Computed values

We ran rev-vdW-DF2 on Mn_5 on Si(111) terminated with 1 ML CH3, counted as one CH3 per top Si atom (most favorable adsorption geometry found, cluster unreacted with the surface) (remark: the same calculation in r2SCAN+rVV10 missed its lab check; may include a change of the surface itself; includes a change of depth between the clusters; rests on an intact structure that is metastable against reacting with the surface; a cluster changed between flat and heaped in this method; the flat form may be barely stable, or a saddle; its magnetic state differs between methods) and found that its E_frag (3 + 2 atoms, fragments adsorbed) is 1.44 eV.

When a 5-atom Pd cluster on α-cristobalite SiO2(101) with 4.9 F per nm² (lowest form found, unreacted with the surface) is calculated with r²SCAN+rVV10 (remark: this method missed its lab check; includes a change of depth between the clusters), the E_frag (3 + 2 atoms, fragments adsorbed) is 3.42 eV.